Calculated properties

With TM, we obtain for a (110) film of Fr2Se (about 15 Å thick, with Rb for the outermost Fr) a calculated lowest direct bandgap of 1.300 eV.